Simulation summary

compound  symmetry  method  equilibrium electron-hole pair density of the undoped crystal at 900 K [cm⁻³]
WInBiO6  P-31c, trigonal  r2SCAN + spin-orbit coupling  4.3e+15